{"compound": "AgBiGe2S6", "space_group": "C2/c, #15", "method": "r2SCAN meta-GGA", "energy separation ΔE to the next valence band [eV]": 0.11}
{"compound": "LaAg2SbSe4", "space_group": "Imma", "method": "r²SCAN+rVV10", "energy separation ΔE to the next valence band [eV]": 0.00}
{"compound": "Er2CdS4 spinel", "method": "r2SCAN meta-GGA", "energy separation ΔE to the next valence band [eV]": 0.00}
{"compound": "Li2(OH)I", "space_group": "Pnma, #62", "method": "r2SCAN meta-GGA", "energy separation ΔE to the next valence band [eV]": 0.00}
{"compound": "InGaTeO6", "space_group": "P-31c, #163", "method": "r2SCAN meta-GGA", "energy separation ΔE to the next valence band [eV]": 0.00}
{"compound": "YBi3Mo2O12", "space_group": "C2/c, #15", "method": "r2SCAN meta-GGA", "energy separation ΔE to the next valence band [eV]": 0.00}
{"compound": "Li2PbCeSe4", "space_group": "P2/m, #10", "method": "r2SCAN meta-GGA", "energy separation ΔE to the next valence band [eV]": 0.70}
{"compound": "Mg4ReN5", "space_group": "I4, #79", "method": "r2SCAN meta-GGA", "energy separation ΔE to the next valence band [eV]": 0.47}
{"compound": "KLaMgS3", "space_group": "Pnma, #62", "method": "r²SCAN+rVV10", "energy separation ΔE to the next valence band [eV]": 0.00}
{"compound": "KB3H8", "space_group": "Cmcm", "method": "r2SCAN meta-GGA", "energy separation ΔE to the next valence band [eV]": 0.17}
{"compound": "C3H9Cl4SSb", "space_group": "C2/c, #15", "method": "r²SCAN+rVV10", "energy separation ΔE to the next valence band [eV]": 0.00}
{"compound": "YZn3P3", "space_group": "P63/mmc, #194", "method": "r2SCAN meta-GGA", "energy separation ΔE to the next valence band [eV]": 0.00}
{"compound": "C24H20Br2O6", "space_group": "P-1, #2", "method": "r²SCAN+rVV10", "energy separation ΔE to the next valence band [eV]": 0.00}
{"compound": "CsMg2Hg2As3", "space_group": "P-4m2", "method": "r²SCAN+rVV10", "energy separation ΔE to the next valence band [eV]": 0.00}
{"compound": "Cs3Rh2H9", "space_group": "P63/mmc, #194", "method": "r2SCAN meta-GGA", "energy separation ΔE to the next valence band [eV]": 0.00}
{"compound": "Hg2PdF4", "space_group": "Immm, #71", "method": "r²SCAN+rVV10", "energy separation ΔE to the next valence band [eV]": 0.40}
{"compound": "TlAgBeF4", "space_group": "P21/m, #11", "method": "r2SCAN meta-GGA", "energy separation ΔE to the next valence band [eV]": 0.00}
{"compound": "RbSnSbTe3", "space_group": "P21/m, #11", "method": "r²SCAN+rVV10", "energy separation ΔE to the next valence band [eV]": 0.56}
{"compound": "Sr5Ag2F12", "space_group": "C2/m, #12", "method": "r2SCAN meta-GGA", "energy separation ΔE to the next valence band [eV]": 0.00}
{"compound": "Li3BiMg2O6", "space_group": "C2/m, #12", "method": "r2SCAN meta-GGA", "energy separation ΔE to the next valence band [eV]": 0.08}
{"compound": "ZnIn2S4", "space_group": "R3m, #160", "method": "r²SCAN+rVV10", "energy separation ΔE to the next valence band [eV]": 0.00}
{"compound": "In2Ga3As3S3", "space_group": "Pmm2, #25", "method": "r²SCAN+rVV10", "energy separation ΔE to the next valence band [eV]": 0.02}
{"compound": "K2Mg3SiP4", "space_group": "C222, #21", "method": "r2SCAN meta-GGA", "energy separation ΔE to the next valence band [eV]": 0.21}
{"compound": "La6FeBr10", "space_group": "P41, #76", "method": "r²SCAN+rVV10", "energy separation ΔE to the next valence band [eV]": 0.00}
{"compound": "C10H16N10S2Zn", "space_group": "C2/c, #15", "method": "r²SCAN+rVV10", "energy separation ΔE to the next valence band [eV]": 0.00}
{"compound": "C9H13NO2S", "space_group": "P21, #4", "method": "r²SCAN+rVV10", "energy separation ΔE to the next valence band [eV]": 0.03}
{"compound": "Ba5Ge2Te2", "space_group": "Cmce, #64", "method": "r²SCAN+rVV10", "energy separation ΔE to the next valence band [eV]": 0.00}
{"compound": "Cs2SBr6", "space_group": "Fm-3m, #225", "method": "r²SCAN+rVV10", "energy separation ΔE to the next valence band [eV]": 0.00}
{"compound": "Sb4S5Cl2", "space_group": "Pnma, #62", "method": "r²SCAN+rVV10", "energy separation ΔE to the next valence band [eV]": 0.00}
{"compound": "ZrS2", "space_group": "R-3m, #166", "method": "r²SCAN+rVV10", "energy separation ΔE to the next valence band [eV]": 0.03}
{"compound": "Rb3Ca2I2Cl5", "space_group": "I4/mmm", "method": "r²SCAN+rVV10", "energy separation ΔE to the next valence band [eV]": 0.00}
{"compound": "6H-PbI2", "method": "r²SCAN+rVV10", "energy separation ΔE to the next valence band [eV]": 0.08}